Calculated properties

Calculations on K<sub>2</sub>TaSbO<sub>6</sub> in Fm-3m (temperature: 300, grain: 20) with GGA-PBEsol yield a lattice thermal conductivity along the most conductive direction at 300 K from the Boltzmann transport equation with PBEsol of 15.97 W/m-K, an average lattice thermal conductivity of the isotopically pure crystal at 300 K (BTE, PBEsol) of 16.09 W/m-K, a PBEsol-BTE ratio of four-phonon to total scattering for heat-transporting modes at T = 300 K of 10 % and a Λ<sub>50</sub> (PBEsol phonon BTE, 300 K) of 35.8 nm.